Q: What does HSE06 give for LiCaSb (Pnma)?
A: The computed band gap E_g is 1.23 eV.

Q: What does HSE06 give for Li2ZnIn2S5 (P-1)?
A: The computed band gap E_g is 1.79 eV.

Task: estimate the HSEsol result for triclinic ordered Au2Te0.3S0.7 (P1).
Answer: computed band gap E_g 2.53 eV

Task: estimate the HSE06 result for P4N2H4S5 (P1).
Answer: computed band gap E_g 3.30 eV

Q: What does DD-r2SCANH with spin-orbit coupling give for trigonal H2ILa (P-3m1)?
A: The computed band gap E_g is 3.54 eV.

Task: estimate the r2SCAN result for cubic F6HfLiRb (F-43m).
Answer: computed band gap E_g 8.35 eV

Task: estimate the HSE06 result for ilmenite-type zinc metagermanate (R-3).
Answer: computed band gap E_g 4.45 eV

Q: What does r2SCANh give for rhombohedral AsCu3Se3 (R-3)?
A: The computed band gap E_g is 0.86 eV.